Computed values

m-HfO2, Pd_Hf, charge -1, spin 1/2, about C1 symmetry, nucleus: Hf with 7 O at 1.99 to 2.30 Å, 3.92 Å from the atom with the most spin by DD-PBE0 on HSE06 geometries (remark: hardly checked against measurements for such a metal; the isotropic part lacks core polarization) -> isotropic ¹⁷⁷Hf hyperfine coupling a 9.20 MHz, axial ¹⁷⁷Hf hyperfine coupling b (A∥ = a + 2b) 1.14 MHz
the aqueous equilibrium [TeF3(OH)] + HF ⇌ [TeF4(H2O)] by PBE0-D3(BJ)/SMD//B3LYP-D4 with no outer waters (remark: not checked against measurements, and ωB97M-V/SMD's mean absolute error on binding constants is 9.3 log units) -> log10 of the equilibrium constant at 25 °C 0.8
amorphous InGaO_x (In/Ga = 1/2), Ga atom (bonded to 4 O; 3.96 Å from the defect) at an O vacancy (charge +2; the missing O was bonded to 3 Ga; nearest metals Ga at 1.9 Å, Ga at 2.1 Å, Ga at 2.4 Å, Ga at 3.1 Å and In at 3.3 Å) by r2SCAN (remark: not checked against measurements; a learned potential made the glass; without the cell's charged background, about 0.2 eV higher per unit of positive charge; with the core hole its sign may differ) -> initial-state Ga 1s binding-energy shift (relative to its element's mean in the defect-free film) 0.62 eV, initial-state Ga 1s binding-energy shift (relative to the same atom without the defect) 0.21 eV
surface reaction SiH3N(CH3)2(ad) → SiH2N(CH3)2(ad) + H(ad) on the Si termination of C54-TiSi2(111) in the presence of 5.9 preadsorbed I atoms per nm², 1.36 nm² surface supercell by rev-vdW-DF2 (remark: this method missed its lab check on clean surfaces' barriers; an adsorbed state may be short-lived; the layer has a lower arrangement that the search missed; the saddle has no imaginary mode on a rigid slab; the surface itself rearranges) -> activation barrier from the adsorbed reactant 0.73 eV
HfZrO4 (Pc), Si on Hf's site, net spin 1 μB at charge +1 and 0 μB at charge 0 by HSE06 (remark: it has rearranged away from the named sites; the host also self-traps holes; from an extrapolated curve; such barriers missed their lab check, and real ones can be far lower) -> classical capture barrier from the configuration-coordinate curves (hole capture at charge 0) 0.02 eV, Marcus capture barrier (hole capture at charge 0) 0.03 eV
O vacancy with added H near the interface of monoclinic HfO2(001) on amorphous SiO2, 0.5 Å from interface 2 in m-HfO2 by HSE06 (remark: one site in one model) -> net spin moment (charge state +1) 0.00 μB, length of the H atom's shortest bond, to Si (charge state +1) 1.552 Å, intrinsic atomic orbital (IAO) charge of the H atom (charge state +1) -0.27 e
binding of C3H6O3 to aqueous [TaO(OH)4(H2O)]⁻, giving [Ta(C3H4O3)(OH)4]⁻ with release of 2 H2O, ligand, in any protonation state: L-lactate by DLPNO-CCSD(T)/CBS//B3LYP-D4 plus ωB97M-V/SMD solvation with no outer waters (remark: not checked against measurements, and ωB97M-V/SMD's mean absolute error on binding constants is 9.3 log units) -> log10 of the equilibrium constant at 25 °C 9.6
zinc-blende InP (F-43m), V_P–Se_P complex, charge +1, spin 1/2, about C1 symmetry, nucleus: Se with 4 In at 2.67 to 3.10 Å, part of the defect, 6.17 Å from the atom with the most spin by DD-PBE0 on HSE06 geometries (remark: this charge is never the stable one) -> net spin on the atom (in its Voronoi cell) 0.017 electrons
wet-chemical oxidation of the Ge-Ge bond in a Ge(OH)F2-GeH3 cluster representing germanium by aqueous PAA (peracetic acid), 3 more waters included explicitly, 1 mol dm⁻³ etchant, oxidation proceeds stepwise by ωB97M-V/C-PCM//B3LYP-D4 (remark: this method missed its lab check; no saddle was found, so a constrained structure stands in for it) -> Gibbs energy of the first transition state relative to the separated reactants (Ge-O forms and Ge-Ge breaks, 25 °C) 52.7 kJ/mol
monoclinic ZrO2 (P21/c), Ga_Zr–F_O complex, charge 0, on the O site with 3 Zr at 2.05 to 2.16 Å, atom: Zr with 6 O at 2.04 to 2.25 Å and 1 F at 2.19 Å, 2.2 Å from the defect by PBEsol ΔSCF on r2SCAN geometries (remark: such values missed their lab check, which had only other elements) -> core-level Zr 3d binding-energy shift (relative to the perfect crystal) 0.26 eV
adsorbed BH3 on the distorted bare c-TaN(100) surface, 0.65 intact molecules per nm² by rev-vdW-DF2 (remark: the same calculation in r2SCAN+rVV10 missed its lab check; the thin slab distorts; counts from the monomer, though the vapour can be largely dimers; the surface is metastable, as it has a lower form) -> adsorption energy (negative if bound) -2.56 eV
amorphous In-Ga-Zn oxide (In:Ga:Zn = 1:1:2), Ga atom (with a share of the trapped electrons; neighbours O at 1.84, 1.98 and 1.98 Å; nearest metal Ga at 2.48 Å; 1.42 Å from the defect) at an O vacancy with one H 2.1 Å away (charge -1; as H on metal; the missing O was bonded to 2 Ga and 1 Zn; the metals nearest to the vacant site are Ga at 1.4 Å, Ga at 1.4 Å, Zn at 2.1 Å, In at 3.1 Å and Zn at 3.1 Å) by r2SCAN (remark: such values missed their lab check; a learned potential made the glass; metals trap two of the electrons, and in HSE06 such forms are almost never as stable as charge +1) -> quadrupole coupling C_Q of ⁷¹Ga -32.5 MHz, field-gradient asymmetry η 0.81
gaseous Co(CO)(NO)(PMe3), name: carbonyl(nitrosyl)(trimethylphosphine)cobalt by B2GP-PLYP-D3(BJ)//ωB97X-D3(BJ) (remark: not checked against measurements; an electronic state is unsure) -> vertical ionization energy 7.49 eV, adiabatic ionization energy 7.23 eV
hydroxylated anatase TiO2(001) (4.7 terminal OH nm⁻²), reaction OH* + phenol → OPh* + H2O (surface group's replacement), surface cell area 1.28 nm² by r2SCAN+rVV10 -> H-O distance at the transition state (a bond that the reaction forms) 1.29 Å, Ti-O distance at the transition state (a bond that the reaction forms) 2.02 Å, O-H distance at the transition state (a bond that the reaction breaks) 1.14 Å, Ti-O distance at the transition state (a bond that the reaction breaks) 2.42 Å, lower bound on the transition state's imaginary frequency 502 cm-1
chlorinated α-Al2O3(0001) with 5.1 terminal Cl and 5.1 bridging OH per nm², reaction O-H* + SiH2Cl2 → O-SiH2Cl* + HCl (first ligand exchange), 1.37 nm² surface cell by HSE06-D3(BJ)//r2SCAN+rVV10 (remark: r2SCAN+rVV10 missed its lab check on barriers) -> activation barrier (from the adsorbed state) 2.03 eV, transition-state energy (relative to the separated reactants) 1.69 eV, reverse barrier (from an intermediate) 0.43 eV, overall barrier (largest rise from any state to a later one, desorption included) 2.03 eV
amorphous InGaO_x (In/Ga = 1/5), O atom (bonded to 2 In and 2 Ga; 3.05 Å from the defect) at interstitial H (charge -1; as a hydroxyl; nearest metals Ga at 2.4 Å, Ga at 2.7 Å, In at 2.7 Å, Ga at 2.8 Å and In at 3.2 Å) by r2SCAN (remark: not checked against measurements; a learned potential made the glass; it may ionize in a larger cell; metals trap two of the electrons, and in HSE06 such forms are almost never as stable as charge +1; without the cell's charged background, about 0.2 eV higher per unit of positive charge; with the core hole its sign may differ) -> initial-state O 1s binding-energy shift (relative to its element's mean in the defect-free film) 0.22 eV, initial-state O 1s binding-energy shift (relative to the same atom without the defect) -0.42 eV